- Ti3ZnGa3Ge2 (P-62m), lattice fixed to that of Sc3ZnGa3Ge2: HSE12 calculated band gap 0.0 eV
- ZrNbRu (I4mm), lattice fixed to that of TaNbRu: HSE06 calculated band gap 0.0 eV
- L12 Fe3Ga (Pm-3m): HSE03 calculated band gap 0.0 eV
- rock-salt SnSe (Fm-3m), +2.4% uniaxial strain along [110]: r²SCAN calculated band gap 0.0 eV [experiment: unstrained SnSe (Pnma): band gap = 0.9 eV (indirect)]
- Y2SSe2 (Immm): PBEsol calculated band gap 0.9 eV
- SrCaAg3In (Cm): HSE12s calculated band gap 0.0 eV
- Mg4NiZn3 (P4/mmm): PBEsol+DMFT calculated band gap 0.0 eV
- rhombohedral barium titanium oxide (R3m): HSE06 calculated band gap 3.8 eV [experiment: BaTiO3 (tetragonal, P4mm): band gap = 3.2 eV]
- Cs4AuHCl2 (P2/m), uniaxial strain ε = +1% along [010]: DD-RSH-CAM calculated band gap 4.9 eV
- 3R-molybdenum(IV) sulfide (R3m), at p = 2 GPa: HSE06+D3(BJ) calculated band gap 1.1 eV
- polonium(IV) oxide (PoO2) (Fm-3m): HSE06 calculated band gap 2.6 eV
- B5P2As2Sb (R3m): PBE0 calculated band gap 1.7 eV